With r2SCAN on r2SCAN+rVV10 geometries, we obtain for a surface Si atom (bonded to H, Si and Ge, and to C of the adsorbate; level with the adsorbate-free surface's top heavy atom) beside reacted AlEt3 (split into C4H10Al (on Ge) and C2H5 (on Si)) on hydrogen-passivated Si0.5Ge0.5(100)-2×1 surface (one H on each dimer atom) (adsorbate coverage of 0.82 per nm²) (remark: one random arrangement of the alloy; other products may be lower) a Bader effective charge of silicon in the ground state of 1.37 e and a Bader charge of Si with the core hole (hole charge included) of 0.25 e. With RPBE//rev-vdW-DF2, we obtain for dissociation of adsorbed HI into H* and I* on Ru(0001) at an I precoverage of 5.9 nm⁻² (1.02 nm² of surface per periodic cell) (remark: the clean surface's value is doubtful; the saddle is mainly another motion than the bond's breaking) a transition-state destabilization relative to the clean surface, both energies referenced to the gas (positive = less stable) of 0.54 eV. With rev-vdW-DF2, we obtain for RuF* on mixed Ru/Si-terminated RuSi(110) (CsCl structure) a shortest adsorbate-to-substrate Ru–Si bond distance of 2.27 angstrom, a shortest bond from adsorbate Ru to surface Ru of 2.62 angstrom and a d_Ru–F of the adsorbed species of 1.87 angstrom. With r²SCAN, we obtain for SiGe (F-43m) with Al on 3.12% of the Si sites (7.3×10²⁰ cm⁻³) (ordered alloy, periodic array of neutral dopants, at the undoped r2SCAN lattice, no spin-orbit coupling) (remark: not checked against measurements) a Fermi velocity relative to that of the undoped band, corrected for supercell zone folding of 0.99, a spectral weight of the band crossing EF after unfolding of 92 %, an Al band character at EF of 2.5 % and a fraction of the band on the replaced host atom prior to doping, at the Fermi surface of 1.3 %. With ωB97M-V//PBE0-D3(BJ), we obtain for the gas-phase reaction Sc(OtBu)3 + H2O → Sc(OH)(OtBu)2 + tBuOH (remark: not checked against measurements; the saddle lies below the separated products; the reactants first form a complex; the barrier from the reactants' complex may be much higher) a ΔH^‡ at 298 K for one step, referenced to isolated reactants of -75.7 kJ mol⁻¹, a Δ‡G (one step, 298 K, 1 bar, from separated reactants) of -20 kJ mol⁻¹, a Δ‡G (one step, 500 K, 1 bar, from separated reactants) of 18 kJ mol⁻¹ and a Δ‡G (one step, 700 K, 1 bar, from separated reactants) of 55 kJ mol⁻¹. Calculations on a substitutional indium impurity on a host site 2.2 Å below the stepped (211) face of rhodium with r2SCAN+rVV10 on rescaled rev-vdW-DF2 geometries (remark: the same calculation in rev-vdW-DF2 missed its lab check on pure metals; the slab may have a lower magnetic state) yield a substitution energy E_sub with InH3 gas minus 3/2 H2 as the In reservoir and solid Rh as the Rh reservoir of -2.71 eV and an E_segr from a like site at 4.5 Å depth to this site (negative if exothermic) of -0.43 eV. With RPBE ΔSCF on r2SCAN+rVV10 geometries, we obtain for a surface Co atom (bonded to 7 Si, and to Cl of the adsorbate; 0.5 Å below the adsorbate-free surface's top heavy atom) beside reacted ZrCl4 (split into Cl3Zr (on Co and Si) and Cl (on Co and Si)) on clean CoSi2(111) with the surface stacking sequence Si/Co/Si (adsorbate coverage of 0.91 per nm²) (remark: its lab check passed, but had no case like this; other products may be lower) a XPS chemical shift of Co 2p3/2 from the substrate component of -0.28 eV. With RPBE-D3//r2SCAN+rVV10, we obtain for N2O adsorbed on H-terminated 4H-SiC(0001), with one H on each top Si atom (coverage 1.02 per nm², reacted: split into N2 (unbound) and OH (with H from the surface, on Si), 1 N-O bond opened) (remark: not checked against measurements; other products may be lower) an energy change on reactive adsorption of the gas-phase molecule (negative if exothermic) of -3.64 eV. With harmonic transition-state theory on optB88-vdW//rev-vdW-DF2, we obtain for the dissociation of adsorbed SiCl4 into adsorbed SiCl3 and Cl on Ni/Si-terminated NiSi(010) (b < a < c setting) (remark: the same calculation in rev-vdW-DF2 missed its lab check on barriers) a log₁₀ of the forward rate constant kf (s⁻¹) at 200 °C of 7.0, a log₁₀ of the forward rate constant kf (s⁻¹) at 300 °C of 7.9, a log₁₀ of the forward rate constant kf (s⁻¹) at 400 °C of 8.6, a base-10 logarithm of the per-site reverse rate constant in s⁻¹ at 300 °C and unit coverages of -2.7 and a log10 of the reactive sticking coefficient at 300 °C of -3.7. Calculations on Al(N(CH3)3) adsorbed on Mo(110) with RPBE//rev-vdW-DF2 (remark: the same calculation in rev-vdW-DF2 missed its lab check) yield a reaction energy to form it from solid aluminum and gaseous CH4, NH3 and H2 of 1.94 eV. With r2SCAN+rVV10, we obtain for HCl adsorbed on bare monoclinic ZrO2(001) (coverage 0.93 per nm², reacted: split into Cl (on Zr) and H (on O), 1 Cl-H bond opened) (remark: the surface is metastable, as it has a lower form) a ΔEc,nl on adsorption (nonlocal dispersion term) of -0.19 eV. With HSE06-D3(BJ)//r2SCAN+rVV10, we obtain for the etch step (*Ge)(*GeH)2GeF + HF(g) + HF(g) → (*Ge)(*GeH)GeF2 + *GeH2 + HF(g) (HF breaking the Ge-Ge chain bond, with a second HF as the proton's relay) on Ge(110), with one H on each top Ge atom (1.36 nm² cell) (remark: not checked against measurements) a coadsorption energy E_coads of both reactant molecules (negative = bound) of -0.81 eV, a ΔE_rxn with reactants and products at infinite separation of 0.58 eV, an energy change on forming the adsorbed products from the separated reactants of 0.21 eV and an E_des of the gaseous product of 0.37 eV. Calculations on a rearranged model of free-OH-bearing amorphous SiO2 with HCl adsorbed at an areal density of 5.5 nm⁻² (simulation cell with a 1.45 nm² cross-section parallel to the surface) with rev-vdW-DF2//r2SCAN+rVV10 (remark: a rebuilt layer, which a real surface needn't reach; one patch of a glass that a learned potential made) yield a ΔE_vac vs. the unmodified surface (referenced to the potential deep in the slab) of 0.29 eV. Calculations on interstitial P in Si2ON2 (space group Cmc21) with r2SCAN with HSE06 band edges (remark: a lower state may be missing; an unsure finite-size correction; the host's gap may be too narrow) yield a charge-state transition level (+3/+2) referenced to the VBM of 0.58 eV, a charge-state transition level (+3/+2) under the CBM of 6.04 eV, a charge-state transition level (+2/+1) referenced to the VBM of 1.73 eV, a charge-state transition level (+2/+1) under the CBM of 4.89 eV, a charge-state transition level (-1/-3) referenced to the VBM of 5.65 eV and a charge-state transition level (-1/-3) under the CBM of 0.96 eV. Calculations on the gas-phase reaction Ru(Me-amd)2(CO)2 → RuH(Me-amd)(CO)2 + CH3NC(CH3)NCH2 (Me-amd: N,N'-dimethylacetamidinate) with PBE0-D3(BJ) (remark: the same calculation in ωB97M-V missed its lab check on main-group barriers; the saddle lies below the separated products; a bond opens before this saddle, over an unknown barrier) yield an activation enthalpy at 298 K (one step) of 126.4 kJ mol⁻¹ and an activation entropy ΔS‡ at 298 K, 1 bar, one step of -16 J/(mol K). With r2SCAN+rVV10, we obtain for a Li-on-B substitution in h-boron nitride a shortest Li–N separation, defect charge -1 of 1.82 angstrom, a displacement of Li from the lattice site in charge state -1 of 1.14 angstrom, a shortest Li–N separation, defect charge -2 of 1.77 angstrom and a displacement of Li from the lattice site in charge state -2 of 0.87 angstrom. With PBE0-D3(BJ), we obtain for gaseous Al(CH3)I2 an electric dipole moment of 1.68 D, a HOMO energy of -7.62 eV, a computed HOMO–LUMO separation of 6.14 eV, a zero-point energy (ZPE) of 98.5 kJ mol⁻¹ and a standard-state entropy at 298 K of 366 J/(mol K). Calculations on the asymmetric 21.8° grain boundary (1 -5 3)/(1 -17 5) (Σ21) in CsCl-type NiAl with r²SCAN (remark: may depend on the cell's size) yield an excess volume divided by interface area, δV of 0.28 angstrom, a shortest aluminum-aluminum distance of 2.50 angstrom, a shortest Al–Ni interatomic distance of 2.29 angstrom and a shortest nickel-nickel distance of 2.35 angstrom. Calculations on O-deficient site (V_O) with added N close to the a-Al2O3/a-InGaZn4O7 interface (distance from interface 1 into the amorphous Al2O3: 1.9 Å) with HISS (remark: one site in one model; not checked against measurements) yield a N binding energy at fixed charge state q = 0 (free-atom reference, positive = bound) of 5.70 eV. Calculations on polar orthorhombic (Pca21) ZrO2 with Ce on 12.5% of the cation sites, with the dopants clustered on neighbouring sites (stress-free, Zr28Ce4O64 cell, uniform polarization reversal with the polar and spacer layers swapping roles) with r²SCAN (remark: not checked against measurements) yield a switching barrier Eb of 22.1 meV per formula unit, an E_reversed − E_initial (dopants fixed in place) of 7.3 meV per formula unit and a half the switched polarization along c of 43.9 μC cm⁻². Calculations on Cl⁻ production by DEA to gas-phase GaCl3(NH3) with GaCl2(NH3) as the neutral fragment with B2GP-PLYP-D3(BJ)//ωB97X-D3(BJ) (remark: not checked against measurements) yield a thermochemical onset at 0 K of 0.98 eV. With r2SCAN-D4 on a saddle from the learned potential OrbMol-v2, we obtain for the gas-phase protolysis MoOF4 + HCOOH → MoO(HCOO)F3 + HF (remark: not checked against measurements; DFT didn't confirm this saddle) a relative electronic energy ΔE of the singlet TS (separated reactants as zero) of -48.8 kJ mol⁻¹. With r²SCAN, we obtain for a Si dangling bond (backed by two C and one N) near the interface of nitrided SiO2 on 4H-SiC(11-20) (0.6 Å into the 4H-SiC from interface 2, total charge 0, reaction: Si-H → bare Si + H in a nearby bond) (remark: one path at one site in one model; the bonds that change differ from those named; the same calculation in HSE06 missed its lab check) an ETS − EIS of 3.10 eV, a backward barrier of 0.42 eV and a reaction energy of 2.68 eV. Calculations on zinc-blende-type Al0.83Sc0.17N alloyed with Lu at a cation fraction of 12.5% (fully relaxed, single Al34Sc8Lu6N48 SQS) with PBEsol (remark: not checked against measurements) yield a cell length a of 4.542 angstrom. Calculations on the gas-phase ion-pair formation e⁻ + nPrNH2 → C2H5⁻ + CH2NH2⁺ + e⁻ (parent molecule: propylamine) with r2SCAN-D4//ωB97X-D3(BJ) (remark: not checked against measurements) yield a thermochemical onset at 0 K of 9.93 eV. Calculations on an O atom (neighbours Ga at 1.85 Å (which has 4 O), Ga at 1.87 Å (4 O), Zn at 1.99 Å (3 O); 2.55 Å from the defect) at an O vacancy (charge 0; the missing O was bonded to 1 In, 2 Ga and 1 Zn; nearest metals In at 1.4 Å, Ga at 1.8 Å, Zn at 2.5 Å, Ga at 2.5 Å and Ga at 3.5 Å) in amorphous mixed oxide of indium, gallium and zinc in the atomic proportions 1:2:1 (broadening of 1 eV, energy axis shifted so the ZnO peak matches experiment) with LAK with a full core hole on r2SCAN geometries (remark: not checked against measurements; a learned potential made the glass) yield a X-ray absorption cross-section σ at O K-edge peak 1 of 2 of 1.08 Mb and an O K-edge absorption cross section at the 2nd of 2 peaks of 0.47 Mb. Calculations on HfCl4 adsorbed on a full inhibitor layer of 1,3-dimethylimidazol-2-ylidene (bound by IMe → C5H7N2* + ½ H2; 3.4 per nm²) on W (110), bare (cell footprint 1.48 nm²) with transition-state theory on optB88-vdW//r2SCAN+rVV10 (remark: not checked against measurements; with estimated vibrations) yield a molecular desorption activation energy from the local Arrhenius slope at 250 °C of 0.61 eV, a base-10 logarithm of the rate constant for desorption of the intact molecule in s⁻¹ at 150 °C of 10.5, a base-10 logarithm of the rate constant for desorption of the intact molecule in s⁻¹ at 250 °C of 11.9 and a base-10 logarithm of the rate constant for desorption of the intact molecule in s⁻¹ at 350 °C of 12.9. Calculations on the silyl-transfer reaction MoOCl3 + SiHCl3 → MoO(SiCl3)Cl2 + HCl in the gas phase with transition-state theory with Eckart tunneling on ωB97M-V//ωB97X-D3(BJ) (remark: not checked against measurements) yield a log10 k_HPL at 100 °C (k in cm³/molecule/s) of -33.2, a log10 k_HPL at 200 °C (k in cm³/molecule/s) of -29.4, a log10 k_HPL at 300 °C (k in cm³/molecule/s) of -26.9 and a log10 k_HPL at 400 °C (k in cm³/molecule/s) of -25.1. Calculations on Ge solute in dititanium nitride (space group P42/mnm, #136) (Δμi ≤ 0 and vacancy E_f ≥ 0 as the only bounds on the rich limits, no limits from other compounds) with PBEsol on r2SCAN geometries (remark: the same calculation in r2SCAN missed its lab check; this route is in doubt) yield an equilibrium Ea for Ti-vacancy-assisted diffusion from the ground-state site, Ti-rich of 7.40 eV and an equilibrium activation energy for diffusion by the Ti vacancy mechanism, relative to its most stable site (N-rich limit) of 3.40 eV. With r2SCAN with HSE06 band edges, we obtain for the H interstitial in cubic lanthana (space group Ia-3, #206) (remark: r2SCAN misplaces the host's 4f levels; a lower state may be missing; a charge may not be stable; the host's gap may be too narrow) a charge-state transition level (+1/-1) referenced to the VBM of 2.96 eV and a charge-state transition level (+1/-1) under the CBM of 1.96 eV. Calculations on the reaction 5/2 [Al(N(CH3)2)3]2(g) + TiF4(g) → TiAl(s) + 4 AlF(g) + 15/2 HN(CH3)2(g) + 15/2 CH3NCH2(g) with rev-vdW-DF2 (remark: this method missed its lab check, putting depositions too far uphill) yield a reaction energy (electronic) of 22.46 eV, a ΔG at 200 °C with each gas at 1 bar of 8.90 eV, a ΔG at 300 °C with each gas at 1 bar of 6.30 eV and a ΔG at 400 °C with each gas at 1 bar of 3.72 eV. Calculations on an O atom (neighbours Ga at 1.95 Å (which has 5 O), Zn at 1.98 Å (4 O), Zn at 2.10 Å (5 O), In at 2.37 Å (6 O)) in amorphous InGaZnO4 cooled from the melt at 270 K/ps (no defects, quench #4, broadening = 1 eV, energy calibrated to expt. ZnO peak) with r2SCAN with a full core hole (remark: not checked against measurements; a learned potential made the glass) yield a X-ray absorption cross-section σ at O K-edge peak 1 of 3 of 1.21 Mb, an O K-edge absorption cross section at the 2nd of 3 peaks of 0.88 Mb and an O K-edge XANES peak cross-section (peak 3 of 3) of 0.62 Mb.